Q: What does r²SCAN+rVV10 give for one triplet O2 molecule in amorphous organosilicate dielectric (SiCOH) averaging 0.33 methyl groups per silicon atom (simulated as Si30C10O55H30) (at one cell's lowest site, centred 2.65 Å from the nearest atom of the undisturbed glass, closest contact O to H 2.66 Å, at rest) (remark: the glass is a bond-switching model; the search can miss sites where the gas takes an electron or reacts)?
A: The harmonic wavenumber of the guest with the glass held still (highest mode) is 1640 cm-1, the harmonic wavenumber of the guest with the glass held still (2nd highest mode) is 120 cm-1, the harmonic wavenumber of the guest with the glass held still (3rd highest mode) is 100 cm-1, the harmonic wavenumber of the guest with the glass held still (4th highest mode) is 80 cm-1, the harmonic wavenumber of the guest with the glass held still (5th highest mode) is 50 cm-1 and the harmonic wavenumber of the guest with the glass held still (6th highest mode) is 40 cm-1.

Task: estimate the optB88-vdW//rev-vdW-DF2 result for CH3C(CH2)OH on the (0001) surface of cobalt (remark: the same calculation in rev-vdW-DF2 missed its lab check).
Answer: adsorption energy (negative if bound) -1.08 eV and formation energy (against CH4(g), H2O(g) and H2(g)) 2.23 eV